Calculated properties

- decomposition of adsorbed Al(C2H5)3I to adsorbed Al(C2H5)2I and adsorbed C2H5 on Al/Sc-terminated Al3Sc(111): harmonic transition-state theory on RPBE//rev-vdW-DF2 (remark: an adsorbate has partly split; no saddle, as the path falls straight to the products) log10(k_rev/s⁻¹) at 300 °C, per site at unit coverages 4.5
- 4H-SiC, B interstitial, 4H polytype, charge +1, C3v symmetry, local vibrational mode: the highest of 2, mostly of atoms other than the defect's B, 2-fold degenerate, in a phonon gap: DFT (r2SCAN) kinetic energy fraction of the mode localised on the largest contributor of the 3 C neighbours at 1.74 Å from the defect B 0.24, 2nd largest fractional contribution to the mode kinetic energy among the 3 C neighbours 1.74 Å away from the B of the defect 0.22, fraction of the mode's kinetic energy on a C atom 1.74 Å from the defect's B atom (3rd largest fraction among 3 such atoms) 0.22, mode KE fraction on one Si at 2.26 Å from defect B (higher of 2 values) 0.05, kinetic energy fraction of the mode localized on the smaller contributor of the 2 Si neighbors at 2.26 Å from the defect B 0.04, fraction of the mode's kinetic energy on a Si atom 2.27 Å from the defect's B atom 0.04
- reaction SiH4* + Cl* → SiH3* + HCl* on Ni/Si-terminated NiSi(010) (axes b < a < c): r2SCAN+rVV10//rev-vdW-DF2 (remark: the same calculation in rev-vdW-DF2 missed its lab check) barrier height from the separately adsorbed reactants 1.37 eV
- am-Ga2O3, O atom (bonded to 4 Ga; to 3 Ga without the defect; 3.56 Å from the defect) at an O vacancy holding two H (charge +2; as one H on metal and a hydroxyl; the missing O was bonded to 3 Ga; nearest metals Ga at 1.8 Å, Ga at 1.8 Å, Ga at 2.6 Å, Ga at 3.1 Å and Ga at 3.5 Å): HSE06 on r2SCAN geometries (remark: such values missed their lab check; a learned potential made the glass; the sign means little, as η is near 1) C_Q(¹⁷O) 2.44 MHz
- BI⁺ + Cl + 2e⁻ channel in electron ionization of gaseous BClI: CCSD(T)//ωB97X-D3(BJ) (remark: not checked against measurements) thermodynamic energy threshold E_thr at 0 K 12.81 eV
- gaseous Ta(NEt)(NEt2)3: PBE0-D3(BJ) shortest Ta–N bond distance between the central atom and a ligand 1.769 angstrom, maximum Ta-N distance between the central atom and its ligands 2.002 angstrom, intrinsic atomic orbital partial charge on the central tantalum 1.37 e, net Bader charge on the Ta center 2.55 e
- HfO2(-111) (monoclinic, hydroxylated, 2.3 terminal OH + 2.3 bridging OH + 2.3 H2O per nm²): HSE06 ΔSCF on r2SCAN+rVV10 geometries (remark: its lab check passed, but had no case like this) O 1s binding energy (interior line, about 5 Å deep, referenced to the vacuum level, calibrated to one measured line) 534.72 eV
- H + Te system (two neutral atoms in free space), lowest state found, referenced to the free atoms: scalar-relativistic ωB97M-V (remark: not checked against measurements) V(r = 0.25 Å) 687.7 eV, V(r = 0.3 Å) 463.5 eV, V(r = 0.35 Å) 320.5 eV, V(r = 0.4 Å) 227.5 eV, V(r = 0.45 Å) 165.9 eV, V(r = 0.5 Å) 123.9 eV
- the aqueous equilibrium [Sn(H2O)5]²⁺ + SO4²⁻ ⇌ [Sn(SO4)(H2O)3] + 2 H2O, ligand, in any protonation state: sulfate: ωB97M-V/C-PCM//B3LYP-D4 with no outer waters (remark: the same calculation in ωB97M-V/SMD missed its lab check) log10 of the stability constant at 25 °C 22.3
- the reaction MoCl4* → MoCl3* + Cl* on Mo(110) precovered with 10.7 O per nm², 1.12 nm² cell: harmonic transition-state theory on rev-vdW-DF2 (remark: this method missed its lab check on clean surfaces' barriers; the layer has a lower arrangement that the search missed; may be too fast, as any rise to the separated fragments isn't counted) log10 γ (reaction probability per gas-phase collision with the surface, no blocking by the layer, 300 °C) 0.0
- SiON wet-etch step in which H3PO4 cleaves the Si-N bond of the model cluster Si(OSiH3)2(NH2)-NHSiH3 in water, explicit solvation by 3 further H2O, 1 mol dm⁻³ etchant, by an associative mechanism: r2SCAN-D4/SMD//B3LYP-D4 (remark: this method missed its lab check; probably overstates the barrier, as another protonated group would leave first; ωB97M-V's Si-N barriers are far below those from measured etch rates) Gibbs free energy of activation ΔG‡ at 25 °C for the greatest climb from the reactants or any previously reached minimum 20.4 kJ mol⁻¹, log10 of the Eyring rate constant per bond (s⁻¹) at 25 °C and 1 M etchant 9.2
- Al4 cluster on defective freestanding 1L-MoS2, with 1 of every 16 top-face S atoms missing, most favorable adsorption geometry found, cluster unreacted with the surface: DFT-PBEsol (remark: the same calculation in r2SCAN+rVV10 missed its lab check) E/atom above the bulk metal 0.69 eV, per-atom atomisation energy of the adsorbed cluster into gas-phase atoms, leaving the clean slab 3.12 eV